Formula; Space group; Case; experiment; Theory; Remark; Result
C6H6Cl6FeO9Ru2; P-1; at 1 GPa; -; optB88-vdW; -; maximum atom-resolved spin moment 3.520 μ_B
Ca2Sc3Se6; C2/m; -; -; PBEsol; -; softest optical mode frequency at q = 0 (negative if unstable) 99.06 cm^-1
monoclinic Ca2HgO2Cl2; C2/m; -; -; PBEsol; -; CBM effective mass 0.62 m0
C14H14Cl2ZnN2O; P-1; on the lattice of C14H14Cl2HgN2O; -; HSE06+D3; doubtful; CBM effective mass 6.57 m0
monoclinic ordered Ta0.25Nb0.75AsSe; C2; P = 2.5 GPa; -; PBEsol; -; density of states within about 0.4 eV of the Fermi energy 0.635 states/eV per atom
orthorhombic AuSi2; Pbca; -; -; r2SCAN; -; volume 17.5 Å³/atom
Hg3Zn5S6Te2; P3m1; -; -; PET-OMAD-S (machine-learned potential); -; volume 23.5 Å³/atom
beta-tridymite SiO2; P63/mmc; +0.75% shear strain between [11-20] and [0001]; SiO2 (amorphous): electron mass = 0.5 m_e (film, tunnelling effective mass, thermally grown thin oxide, Fowler-Nordheim tunnelling); HSE06; -; CBM effective mass 0.60 m0
monoclinic VMo2PtTe8; P2/m; -; -; LDA (VWN); -; magnetization M 0.12 μB per atom
monoclinic ordered Nb2WSi1.5Ge0.5; Cm; -; -; PET-MAD-S 1.6 (machine-learned potential); -; "isotropic aggregate VS 3.356 km/s; Debye temperature from elastic constants 446.4 K"
rhombohedral In3GaNAs3; R3m; P = 4 GPa; -; r2SCAN; -; theoretical Eg 0.00 eV
monoclinic Ag2CdSiSe2Te2; Pm; -; -; HSE06; -; formation energy per atom -0.36 eV per atom
hexagonal BaAl2Ga2O7; P6_3/m; P = 4.5 GPa; -; PBEsol; -; bulk elastic modulus 171 GPa
hexagonal Hf3CdC2; P6_3/mmc; +2.4% (11-20) biaxial strain; -; r2SCAN; -; "density of states within about 0.4 eV of the Fermi energy 0.336 states/eV per atom; average in-plane normal stress (+ tensile, − compressive) 6.932 GPa"
layered LiCrO2; -; -; -; HSE03; not the ground state; magnetization M 0.75 μB per atom
triclinic CuGaCl3Br; P1; -; -; PBEsol+D3(BJ); doubtful: it includes the strain energy of another functional's geometry; formation energy per atom -0.94 eV per atom
monoclinic TaSi2; C2/m; -; -; PBEsol; -; density of states within about 0.2 eV of the Fermi energy 0.545 states/eV per atom
alpha-SrSiO3; C2/c; (010) in-plane biaxial strain of -1.5%, no out-of-plane cell relaxation; -; r2SCAN; -; theoretical Eg (direct) 5.473 eV
Ga3In4BN8; P3m1; -; -; HSE06; -; theoretical Eg 1.24 eV
rhombohedral CrB2; R-3m; +2.4% (10-10) biaxial strain; unstrained CrB2 (P6/mmm): band gap = 0 eV (a metal, no gap); PBEsol; -; theoretical Eg 0.00 eV
monoclinic Ba2LaIrO6; C2/m; +1% (001) biaxial strain; -; PBEsol; -; volume 15.6 Å³/atom
orthorhombic Pb2FeTaO6; Pmm2; under uniaxial strain of +1% in the [001] direction; -; HSE12s; not the ground state; theoretical Eg 2.93 eV
monoclinic ordered Sn0.75Ge0.25Te; P2/c; -; -; HSE06; -; theoretical Eg 0.21 eV
tetragonal Ru7Pt; P4/mmm; -; -; OFR2; -; formation energy per atom 0.08 eV per atom